{"compound": "MgCoGe", "space_group": "P4/nmm", "system": "double counting: fixed, kelvin: 600", "method": "PBEsol+DMFT at 600 K with a fixed double counting, paramagnetic", "paramagnetic DMFT band gap [eV]": 0.0, "DMFT mass enhancement": 1.3, "γ per formula unit (DMFT) [mJ/(mol K²)]": 5.4, "largest persistent on-site moment along one axis in the paramagnetic DMFT solution [μ_B]": 0.2, "largest unscreened (instantaneous) local moment along one axis within DMFT [μ_B]": 1.37}
{"compound": "CdCrSe₂", "space_group": "Cm", "method": "r2SCAN", "ΔE_f [eV per atom]": -0.63}
{"compound": "NaCoF₄", "space_group": "P2₁/c", "method": "r2SCAN+U", "ΔE_f [eV per atom]": -2.48}
{"compound": "KMg(CO₃)(HCO₃)·H₂O", "space_group": "P2₁", "method": "PBE0", "calculated band-gap energy [eV]": 7.22}
{"compound": "LiBa₂OsO₆", "space_group": "Fm3̄m", "system": "element: Os", "method": "PBEsol+U+V", "mean Hubbard parameter U from linear-response calculations [eV]": 4.76, "average metal–ligand intersite Hubbard V from linear response [eV]": 1.21, "d character of the VBM (PBEsol+U+V) [%]": 30}
{"compound": "K2Ba4S5", "space_group": "P-3m1", "method": "HSE06", "calculated min. direct gap [eV]": 3.53}
{"compound": "KGeTaO₅", "space_group": "Pna2₁", "method": "HSEsol", "calculated band-gap energy [eV]": 5.76}
{"compound": "Ni₇O₈", "space_group": "P3̄m1", "method": "r2SCAN+U", "calculated band-gap energy [eV]": 0.00}
{"compound": "Ca₂FeO₃Br", "space_group": "P4/nmm", "method": "r2SCAN+rVV10", "cell volume per atom [Å³/atom]": 15.3}
{"compound": "Gd₂Ru₆BC", "space_group": "Fm3̄m", "method": "r2SCAN", "bulk elastic modulus [GPa]": 213}
{"compound": "KMn₂Sb₂", "space_group": "I4/mmm", "method": "r2SCAN", "largest atomic magnetic moment [μ_B]": 4.08, "spontaneous magnetization [T]": 0.00, "magnitude of the spin polarisation P at the Fermi energy [%]": 0.0, "energy of the lowest non-ferromagnetic order relative to the ferromagnetic state [meV per magnetic atom]": -143.1}
{"compound": "BaLu₂ZnO₅", "space_group": "Immm", "method": "r2SCAN", "net spin moment [μ_B/atom]": 0.00}
{"compound": "Mn₄Ni₄SnAs₃", "space_group": "P4̄3m", "method": "r2SCAN", "net spin moment [μ_B/atom]": 1.28}
{"compound": "LuCu₂BS₄", "space_group": "I4̄2m", "method": "HSEsol", "calculated band-gap energy [eV]": 0.75}
{"compound": "NaUN₂", "space_group": "I4₁/amd", "method": "PBE", "cell volume per atom [Å³/atom]": 14.6}
{"compound": "CoRhGe₂", "space_group": "P2₁/m", "system": "no spin", "method": "r2SCAN", "mass per unit volume [g cm⁻³]": 9.08, "cohesive energy [eV per atom]": 4.77, "density of states at the Fermi level [per eV per atom]": 0.512}